Computed values

At the rev-vdW-DF2//r2SCAN+rVV10 level, the reaction [C7H18NO2Si]* + Ru(tmm)(CO)3 → [C7H18NO2Si]Ru(tmm)(CO)2* + CO (Ru(tmm)(CO)3 = tricarbonyl(trimethylenemethane)ruthenium) at a full inhibitor layer of (3-aminopropyl)triethoxysilane (bound by APTES + H* → SiC7H18NO2* + C2H6O; 1.4 per nm²), less one molecule per cell, on amorphous SiO2 surface with an OH density of 4.1 nm⁻² (1.45 nm² supercell) (remark: not checked against measurements; an unconfirmed saddle; one patch of a glass that a learned potential made; the slab has a lower form) shows a transition-state energy (relative to the separated reactants) of 1.63 eV and an activation barrier (from the adsorbed state) of 2.34 eV.
At the HSE06-D3(BJ)//r2SCAN+rVV10 level, the reaction [C2H3O2]* + Mo(MeCp)(CO)2(NO) → [C2H3O2]Mo(MeCp)(CO)(NO)* + CO (Mo(MeCp)(CO)2(NO) = dicarbonyl(methylcyclopentadienyl)(nitrosyl)molybdenum) at a full inhibitor layer of acetic acid (bound by AcOH + NH2* → C2H3O2* + NH3; 4.3 per nm²), less one molecule per cell, on amorphous Si3N4 with 4.3 NH2 and 4.3 NH per nm² (1.16 nm² cell) (remark: not checked against measurements; its edge-sharing tetrahedra may be unusually reactive; one patch of a glass that a learned potential made; the slab has a lower form) shows a transition-state energy (relative to the separated reactants) of 0.90 eV, an activation barrier (from the adsorbed state) of 1.80 eV, a reaction energy (from the separated reactants to the adsorbed products) of 0.43 eV and a reaction energy (from the separated reactants to the separated products) of 0.72 eV.
At the optB88-vdW//r2SCAN+rVV10 level, the reaction Ru(tmm)(CO)3 → Ru(tmm)(CO)2* + CO* (Ru(tmm)(CO)3 = tricarbonyl(trimethylenemethane)ruthenium) at a full inhibitor layer of C6H6 (bound by C6H6 → C6H6*; 2.5 per nm²), less one molecule per cell, on Ru(0001) (clean surface) (1.57 nm² supercell) (remark: not checked against measurements) shows a transition-state energy (relative to the separated reactants) of -3.37 eV, an activation barrier (from the adsorbed state) of 0.07 eV, a shift of the transition-state energy by the inhibitor (inhibited less uninhibited surface, each at its best site) of -0.22 eV and a reaction energy (from the separated reactants to the adsorbed products) of -3.74 eV.
At the r2SCAN+rVV10 level, the reaction MoCl5 → MoCl4* + Cl* at a full inhibitor layer of dichlorodimethylsilane (bound by SiMe2Cl2 → SiC2H6* + 2 Cl*; 2.0 per nm²), less one molecule per cell, on W(110) (clean surface) (1.48 nm² supercell) (remark: not checked against measurements; from a constrained structure, not a true saddle; the inhibitors move aside, over an unknown barrier) shows a transition-state energy (relative to the separated reactants) of -6.37 eV, an activation barrier (from the adsorbed state) of 0.28 eV and a shift of the transition-state energy by the inhibitor (inhibited less uninhibited surface, each at its best site) of 0.39 eV.
At the optB88-vdW//r2SCAN+rVV10 level, the reaction O-[C5H13O2Si]* + MoO2Cl2 → O-MoOCl2(O[C5H13O2Si])* at a full inhibitor layer of trimethoxy(propyl)silane (bound by Si(nPr)(OMe)3 + H* → SiC5H13O2* + CH4O; 2.5 per nm²) on amorphous HfO2 surface with an OH density of 6.7 nm⁻² (1.19 nm² supercell) (remark: not checked against measurements; an unconfirmed saddle; one patch of a glass that a learned potential made) shows a transition-state energy (relative to the separated reactants) of 0.66 eV and an activation barrier (from the adsorbed state) of 1.18 eV.
At the rev-vdW-DF2//r2SCAN+rVV10 level, the reaction GaMe3 → GaMe2* + Me* (GaMe3 = trimethylgallium) at a full inhibitor layer of butanethiol (bound by BuSH → C4H9S* + ½ H2; 5.9 per nm²), less one molecule per cell, on Mo(110) (clean surface) (1.54 nm² supercell) (remark: not checked against measurements; the top may be a constrained point on the way into the layer) shows a transition-state energy (relative to the separated reactants) of 0.39 eV.
According to optB88-vdW//r2SCAN+rVV10, the reaction O-H* + PH3 → O-PH2* + H2 on amorphous Al2O3 surface with an OH density of 7.2 nm⁻² (1.11 nm² supercell) (remark: r2SCAN+rVV10 missed its lab check on barriers; one patch of a glass that a learned potential made; other bonds change too; the slab has a lower form) has a transition-state energy (relative to the separated reactants) of 1.88 eV.